monoclinic WAl5 (space group No. 15), Hf_W, 1/6 substitution by SG4 => density of states within about 0.4 eV of the Fermi level 0.241 states/eV per atom